Crystal & Space group & Case & Functional & Remark & Result \\
\hline
beta-trisilicon tetranitride & - & O interstitial, N_defect = 1e20 cm^-3, charge state -2, free-carrier scattering omitted & r²SCAN + T-matrix and Boltzmann transport & this method missed its lab check on dopants that give free carriers; the defect's scattering is probably a little low; this method makes the pure crystal's conductivity far too high & mode-averaged phonon-defect scattering rate at ν = 2 THz 0.38 ns⁻¹; mode-averaged phonon-defect scattering rate at ν = 3 THz 5.0 ns⁻¹; mode-averaged phonon-defect scattering rate at ν = 4 THz 7.8 ns⁻¹; mode-averaged phonon-defect scattering rate at ν = 6 THz 130 ns⁻¹; mode-averaged phonon-defect scattering rate at ν = 8 THz 130 ns⁻¹; mode-averaged phonon-defect scattering rate at ν = 12 THz 130 ns⁻¹ \\
gallium(III) nitride (GaN) & - & O interstitial, N_defect = 1e20 cm^-3, charge state -2, free-carrier scattering omitted & PBEsol (partly with r²SCAN force constants) + T-matrix and Boltzmann transport & the same calculation in r2SCAN missed its lab check on dopants that give free carriers; the defect's scattering is probably a little low & mode-averaged phonon-defect scattering rate at ν = 1 THz 0.29 ns⁻¹; mode-averaged phonon-defect scattering rate at ν = 1.5 THz 1.6 ns⁻¹; mode-averaged phonon-defect scattering rate at ν = 2 THz 5.9 ns⁻¹; mode-averaged phonon-defect scattering rate at ν = 3 THz 64 ns⁻¹; mode-averaged phonon-defect scattering rate at ν = 4 THz 87 ns⁻¹; mode-averaged phonon-defect scattering rate at ν = 6 THz 75 ns⁻¹ \\
IGZO (ZnInGaO4) & R3m & substitutional As impurity at the Zn site, ordered model, q = +1, n_def = 1×10²⁰ cm⁻³, without phonon-carrier scattering & HSE06 (partly with r²SCAN force constants) + T-matrix and Boltzmann transport & the same calculation in r2SCAN missed its lab check on dopants that give free carriers; the defect's scattering is probably a little low; the real, disordered material conducts heat much less well & mode-averaged phonon-defect scattering rate at ν = 0.5 THz 0.13 ns⁻¹; mode-averaged phonon-defect scattering rate at ν = 1 THz 2.9 ns⁻¹; mode-averaged phonon-defect scattering rate at ν = 1.5 THz 36 ns⁻¹; mode-averaged phonon-defect scattering rate at ν = 2 THz 210 ns⁻¹; mode-averaged phonon-defect scattering rate at ν = 3 THz 72 ns⁻¹; mode-averaged phonon-defect scattering rate at ν = 4 THz 78 ns⁻¹ \\
carbon (C) & Fd-3m & B interstitial, N_defect = 1e20 cm^-3, charge state -1, free-carrier scattering omitted & HSE06 (partly with r²SCAN force constants) + T-matrix and Boltzmann transport & the same calculation in r2SCAN missed its lab check on dopants that give free carriers; from a small supercell, whose images affect the defect strongly & mode-averaged phonon-defect scattering rate at ν = 4 THz 0.32 ns⁻¹; mode-averaged phonon-defect scattering rate at ν = 6 THz 2.0 ns⁻¹; mode-averaged phonon-defect scattering rate at ν = 8 THz 8.8 ns⁻¹; mode-averaged phonon-defect scattering rate at ν = 12 THz 170 ns⁻¹; mode-averaged phonon-defect scattering rate at ν = 16 THz 140 ns⁻¹; mode-averaged phonon-defect scattering rate at ν = 24 THz 110 ns⁻¹ \\
3C-carborundum & - & substitutional Cd impurity at the C site, defect density 1e20 cm-3, +1 charge state, 3 unpaired spins, electron-phonon scattering not included & r²SCAN + T-matrix and Boltzmann transport & this method missed its lab check on dopants that give free carriers; the defect's scattering is probably a little low; leaves out scattering by the defect's spin or reorientation & mode-averaged phonon-defect scattering rate at ν = 2 THz 4.7 ns⁻¹; mode-averaged phonon-defect scattering rate at ν = 3 THz 570 ns⁻¹; mode-averaged phonon-defect scattering rate at ν = 4 THz 26 ns⁻¹; mode-averaged phonon-defect scattering rate at ν = 6 THz 42 ns⁻¹; mode-averaged phonon-defect scattering rate at ν = 8 THz 140 ns⁻¹; mode-averaged phonon-defect scattering rate at ν = 12 THz 140 ns⁻¹ \\
aluminium nitride (AlN) & - & substitutional Sr impurity at the Al site, N_defect = 1e20 cm^-3, charge state -1, free-carrier scattering omitted & r²SCAN + T-matrix and Boltzmann transport & this method missed its lab check on dopants that give free carriers; the defect's scattering is probably a little low & mode-averaged phonon-defect scattering rate at ν = 2 THz 5.0 ns⁻¹; mode-averaged phonon-defect scattering rate at ν = 3 THz 370 ns⁻¹; mode-averaged phonon-defect scattering rate at ν = 4 THz 200 ns⁻¹; mode-averaged phonon-defect scattering rate at ν = 6 THz 100 ns⁻¹; mode-averaged phonon-defect scattering rate at ν = 8 THz 120 ns⁻¹; mode-averaged phonon-defect scattering rate at ν = 12 THz 110 ns⁻¹ \\
zinc-blende AlAs & F-43m & C on Al's site, charge -1, no free-carrier scattering, 1e20 defects/cm³ & HSE06 (partly with r²SCAN force constants) + T-matrix and Boltzmann transport & the same calculation in r2SCAN missed its lab check on dopants that give free carriers; the defect's scattering is probably a little low; from a small supercell, whose images affect the defect strongly; the force constants are rough & mode-averaged phonon-defect scattering rate at ν = 0.5 THz 0.046 ns⁻¹; mode-averaged phonon-defect scattering rate at ν = 1 THz 0.83 ns⁻¹; mode-averaged phonon-defect scattering rate at ν = 1.5 THz 5.3 ns⁻¹; mode-averaged phonon-defect scattering rate at ν = 2 THz 22 ns⁻¹; mode-averaged phonon-defect scattering rate at ν = 3 THz 35 ns⁻¹; mode-averaged phonon-defect scattering rate at ν = 4 THz 31 ns⁻¹ \\
aluminium antimonide (AlSb) & - & H interstitial, N_defect = 1e20 cm^-3, charge state -1, free-carrier scattering omitted & HSE06 (partly with r²SCAN force constants) + T-matrix and Boltzmann transport & the same calculation in r2SCAN missed its lab check on dopants that give free carriers; the defect's scattering is probably a little low; rough, as an atom is too loosely held to be harmonic & mode-averaged phonon-defect scattering rate at ν = 0.5 THz 0.039 ns⁻¹; mode-averaged phonon-defect scattering rate at ν = 1 THz 0.90 ns⁻¹; mode-averaged phonon-defect scattering rate at ν = 1.5 THz 22 ns⁻¹; mode-averaged phonon-defect scattering rate at ν = 2 THz 46 ns⁻¹; mode-averaged phonon-defect scattering rate at ν = 3 THz 55 ns⁻¹ \\
monoclinic hafnium dioxide & P21/c & substitutional C impurity at the Hf site, defect charge -4, off-center C resembling an interstitial next to a vacancy, scattering by free carriers excluded, 1e20 defects per cm³ & PBEsol (partly with r²SCAN force constants) + T-matrix and Boltzmann transport & the same calculation in r2SCAN missed its lab check on dopants that give free carriers; the defect's scattering is probably a little low; the host's anharmonic force constants fit less well than usual & mode-averaged phonon-defect scattering rate at ν = 1.5 THz 28 ns⁻¹; mode-averaged phonon-defect scattering rate at ν = 2 THz 100 ns⁻¹; mode-averaged phonon-defect scattering rate at ν = 3 THz 150 ns⁻¹; mode-averaged phonon-defect scattering rate at ν = 4 THz 140 ns⁻¹; mode-averaged phonon-defect scattering rate at ν = 6 THz 170 ns⁻¹; mode-averaged phonon-defect scattering rate at ν = 8 THz 180 ns⁻¹ \\
zinc-blende GeSi & F-43m & Pb on Ge's site, ordered model, neutral, 1e20 defects/cm³ & PBEsol (partly with r²SCAN force constants) + T-matrix and Boltzmann transport & the same calculation in r2SCAN missed its lab check; the real, disordered material conducts heat much less well & mode-averaged phonon-defect scattering rate at ν = 0.5 THz 0.050 ns⁻¹; mode-averaged phonon-defect scattering rate at ν = 1 THz 1.5 ns⁻¹; mode-averaged phonon-defect scattering rate at ν = 1.5 THz 65 ns⁻¹; mode-averaged phonon-defect scattering rate at ν = 2 THz 83 ns⁻¹; mode-averaged phonon-defect scattering rate at ν = 3 THz 45 ns⁻¹; mode-averaged phonon-defect scattering rate at ν = 4 THz 50 ns⁻¹ \\
monoclinic gallia & - & substitutional Ge impurity at the Ga site, tetrahedrally coordinated Ga site, charge state +1, free-carrier scattering neglected, defect concentration 1 × 10²⁰ cm⁻³ & HSE06 (partly with r²SCAN force constants) + T-matrix and Boltzmann transport & the same calculation in r2SCAN missed its lab check on dopants that give free carriers; the defect's scattering is probably a little low & mode-averaged phonon-defect scattering rate at ν = 1.5 THz 0.26 ns⁻¹; mode-averaged phonon-defect scattering rate at ν = 2 THz 1.8 ns⁻¹; mode-averaged phonon-defect scattering rate at ν = 3 THz 6.7 ns⁻¹; mode-averaged phonon-defect scattering rate at ν = 4 THz 23 ns⁻¹; mode-averaged phonon-defect scattering rate at ν = 6 THz 18 ns⁻¹ \\
indium(III) nitride (InN) & - & substitutional Mg impurity at the In site, N_defect = 1e20 cm^-3, charge state -1, free-carrier scattering omitted & PBEsol (partly with r²SCAN force constants) + T-matrix and Boltzmann transport & the same calculation in r2SCAN missed its lab check on dopants that give free carriers; the defect's scattering is probably a little low; the host's gap nearly or wholly closes in this functional & mode-averaged phonon-defect scattering rate at ν = 0.5 THz 0.016 ns⁻¹; mode-averaged phonon-defect scattering rate at ν = 1 THz 0.24 ns⁻¹; mode-averaged phonon-defect scattering rate at ν = 1.5 THz 1.2 ns⁻¹; mode-averaged phonon-defect scattering rate at ν = 2 THz 3.6 ns⁻¹; mode-averaged phonon-defect scattering rate at ν = 3 THz 30 ns⁻¹; mode-averaged phonon-defect scattering rate at ν = 4 THz 58 ns⁻¹ \\
zinc-blende boron monophosphide & - & substitutional Mo impurity at the B site, defect density 1e20 cm-3, +1 charge state, 2 unpaired spins, electron-phonon scattering not included & r²SCAN + T-matrix and Boltzmann transport & this method missed its lab check on dopants that give free carriers; leaves out scattering by the defect's spin or reorientation & mode-averaged phonon-defect scattering rate at ν = 1.5 THz 0.59 ns⁻¹; mode-averaged phonon-defect scattering rate at ν = 2 THz 2.8 ns⁻¹; mode-averaged phonon-defect scattering rate at ν = 3 THz 320 ns⁻¹; mode-averaged phonon-defect scattering rate at ν = 4 THz 95 ns⁻¹; mode-averaged phonon-defect scattering rate at ν = 6 THz 98 ns⁻¹; mode-averaged phonon-defect scattering rate at ν = 8 THz 170 ns⁻¹ \\
zinc(II) oxide (ZnO) & - & substitutional Ni impurity at the Zn site, defect density 1e20 cm-3, +1 charge state, 3 unpaired spins, electron-phonon scattering not included & PBEsol (partly with r²SCAN force constants) + T-matrix and Boltzmann transport & the same calculation in r2SCAN missed its lab check on dopants that give free carriers; the defect's scattering is probably a little low; leaves out scattering by the defect's spin or reorientation & mode-averaged phonon-defect scattering rate at ν = 1.5 THz 0.34 ns⁻¹; mode-averaged phonon-defect scattering rate at ν = 2 THz 1.1 ns⁻¹; mode-averaged phonon-defect scattering rate at ν = 3 THz 13 ns⁻¹; mode-averaged phonon-defect scattering rate at ν = 4 THz 16 ns⁻¹ \\
alpha-Al2O3 & R-3c & In on Al's site, charge -2, In relaxed off the site, no free-carrier scattering, 1e20 defects/cm³ & r²SCAN + T-matrix and Boltzmann transport & this method missed its lab check on dopants that give free carriers; the defect's scattering is probably a little low & mode-averaged phonon-defect scattering rate at ν = 2 THz 3.5 ns⁻¹; mode-averaged phonon-defect scattering rate at ν = 3 THz 120 ns⁻¹; mode-averaged phonon-defect scattering rate at ν = 4 THz 380 ns⁻¹; mode-averaged phonon-defect scattering rate at ν = 6 THz 180 ns⁻¹; mode-averaged phonon-defect scattering rate at ν = 8 THz 220 ns⁻¹; mode-averaged phonon-defect scattering rate at ν = 12 THz 270 ns⁻¹ \\
cubic boron nitride & - & substitutional C impurity at the B site, charge state -1, off-center C, free-carrier scattering neglected, defect concentration 1×10²⁰ cm⁻³ & r²SCAN + T-matrix and Boltzmann transport & this method missed its lab check on dopants that give free carriers; the defect's scattering is probably a little low & mode-averaged phonon-defect scattering rate at ν = 3 THz 0.13 ns⁻¹; mode-averaged phonon-defect scattering rate at ν = 4 THz 0.43 ns⁻¹; mode-averaged phonon-defect scattering rate at ν = 6 THz 2.7 ns⁻¹; mode-averaged phonon-defect scattering rate at ν = 8 THz 13 ns⁻¹; mode-averaged phonon-defect scattering rate at ν = 12 THz 100 ns⁻¹; mode-averaged phonon-defect scattering rate at ν = 16 THz 110 ns⁻¹ \\
gallium(III) arsenide (GaAs) & - & substitutional O impurity at the As site, q = 0, 1 unpaired e⁻, off-site O, n_def = 1 × 10²⁰ cm⁻³ & HSE06 (partly with r²SCAN force constants) + T-matrix and Boltzmann transport & the same calculation in r2SCAN missed its lab check; leaves out scattering by the defect's spin or reorientation & mode-averaged phonon-defect scattering rate at ν = 0.5 THz 0.093 ns⁻¹; mode-averaged phonon-defect scattering rate at ν = 1 THz 2.3 ns⁻¹; mode-averaged phonon-defect scattering rate at ν = 1.5 THz 33 ns⁻¹; mode-averaged phonon-defect scattering rate at ν = 2 THz 65 ns⁻¹; mode-averaged phonon-defect scattering rate at ν = 3 THz 68 ns⁻¹; mode-averaged phonon-defect scattering rate at ν = 4 THz 12 ns⁻¹ \\
MgO & Fm-3m & interstitial H, charge +1, no free-carrier scattering, 1e20 defects/cm³ & PBEsol (partly with r²SCAN force constants) + T-matrix and Boltzmann transport & the same calculation in r2SCAN missed its lab check on dopants that give free carriers; the defect's scattering is probably a little low & mode-averaged phonon-defect scattering rate at ν = 2 THz 1.6 ns⁻¹; mode-averaged phonon-defect scattering rate at ν = 3 THz 10 ns⁻¹; mode-averaged phonon-defect scattering rate at ν = 4 THz 41 ns⁻¹; mode-averaged phonon-defect scattering rate at ν = 6 THz 120 ns⁻¹; mode-averaged phonon-defect scattering rate at ν = 8 THz 83 ns⁻¹; mode-averaged phonon-defect scattering rate at ν = 12 THz 130 ns⁻¹ \\
elemental silicon (Si) & - & Nb at a substitutional site, defect density 1e20 cm-3, -1 charge state, 2 unpaired spins, electron-phonon scattering not included & HSE06 (partly with r²SCAN force constants) + T-matrix and Boltzmann transport & the same calculation in r2SCAN missed its lab check on dopants that give free carriers; leaves out scattering by the defect's spin or reorientation; from a small supercell, whose images affect the defect strongly & mode-averaged phonon-defect scattering rate at ν = 1 THz 0.43 ns⁻¹; mode-averaged phonon-defect scattering rate at ν = 1.5 THz 3.4 ns⁻¹; mode-averaged phonon-defect scattering rate at ν = 2 THz 57 ns⁻¹; mode-averaged phonon-defect scattering rate at ν = 3 THz 83 ns⁻¹; mode-averaged phonon-defect scattering rate at ν = 4 THz 200 ns⁻¹; mode-averaged phonon-defect scattering rate at ν = 6 THz 130 ns⁻¹ \\
indium(III) phosphide (InP) & - & substitutional Ag impurity at the In site, N_defect = 1e20 cm^-3, charge state -2, free-carrier scattering omitted & HSE06 (partly with r²SCAN force constants) + T-matrix and Boltzmann transport & the same calculation in r2SCAN missed its lab check on dopants that give free carriers; the defect's scattering is probably a little low; the change in the bonds probably reaches beyond the atoms calculated & mode-averaged phonon-defect scattering rate at ν = 0.5 THz 0.027 ns⁻¹; mode-averaged phonon-defect scattering rate at ν = 1 THz 0.70 ns⁻¹; mode-averaged phonon-defect scattering rate at ν = 1.5 THz 19 ns⁻¹; mode-averaged phonon-defect scattering rate at ν = 2 THz 49 ns⁻¹; mode-averaged phonon-defect scattering rate at ν = 3 THz 44 ns⁻¹ \\
germanium (Ge) & - & Se at a substitutional site, q = +1, 1 unpaired spin, defect density 1e20 cm⁻³, without phonon-carrier scattering & HSE06 (partly with r²SCAN force constants) + T-matrix and Boltzmann transport & the same calculation in r2SCAN missed its lab check on dopants that give free carriers; leaves out scattering by the defect's spin or reorientation; from a small supercell, whose images affect the defect strongly & mode-averaged phonon-defect scattering rate at ν = 0.5 THz 0.097 ns⁻¹; mode-averaged phonon-defect scattering rate at ν = 1 THz 1.9 ns⁻¹; mode-averaged phonon-defect scattering rate at ν = 1.5 THz 16 ns⁻¹; mode-averaged phonon-defect scattering rate at ν = 2 THz 69 ns⁻¹; mode-averaged phonon-defect scattering rate at ν = 3 THz 29 ns⁻¹; mode-averaged phonon-defect scattering rate at ν = 4 THz 28 ns⁻¹ \\
indium(III) arsenide (InAs) & - & substitutional Sb impurity at the In site, N_defect = 1e20 cm^-3, charge state +2, free-carrier scattering omitted & HSE06 (partly with r²SCAN force constants) + T-matrix and Boltzmann transport & the same calculation in r2SCAN missed its lab check on dopants that give free carriers; the defect's scattering is probably a little low & mode-averaged phonon-defect scattering rate at ν = 0.5 THz 0.012 ns⁻¹; mode-averaged phonon-defect scattering rate at ν = 1 THz 0.31 ns⁻¹; mode-averaged phonon-defect scattering rate at ν = 1.5 THz 20 ns⁻¹; mode-averaged phonon-defect scattering rate at ν = 2 THz 37 ns⁻¹ \\
zinc-blende AlP & F-43m & As on Al's site, neutral, 1e20 defects/cm³ & r²SCAN + T-matrix and Boltzmann transport & this method missed its lab check & mode-averaged phonon-defect scattering rate at ν = 1 THz 1.2 ns⁻¹; mode-averaged phonon-defect scattering rate at ν = 1.5 THz 8.2 ns⁻¹; mode-averaged phonon-defect scattering rate at ν = 2 THz 54 ns⁻¹; mode-averaged phonon-defect scattering rate at ν = 3 THz 250 ns⁻¹; mode-averaged phonon-defect scattering rate at ν = 4 THz 130 ns⁻¹; mode-averaged phonon-defect scattering rate at ν = 6 THz 71 ns⁻¹ \\